Crystal  Symmetry  Case  Functional  Result
Al3 Sc1  Pm-3m, no. 221  Nb solute atom at an Sc lattice site, coherent TB on (111),, twin and matrix are mirror images  r2SCAN (VASP)  Bader charge of Nb (on the site nearest the fault plane) -0.2 e; shortest Nb-Al distance (on the site nearest the fault plane) 2.850 Å; displacement of Nb off its site (on the site nearest the fault plane) 0.00 Å; Bader charge of Nb (far from the fault) -0.3 e; shortest Nb-Al distance (far from the fault) 2.860 Å; displacement of Nb off its site (far from the fault) 0.00 Å
Cu  Fm-3m  Nb on Cu's site at the intrinsic stacking fault on (111)  r²SCAN  Bader charge of Nb (on the site nearest the fault plane) 1.12 e; distance from Nb to its nearest atom (on the site nearest the fault plane) 2.588 Å; Bader charge of Nb (far from the fault) 1.10 e; distance from Nb to its nearest atom (far from the fault) 2.588 Å; relaxation volume (far from the fault) 8.2 Å³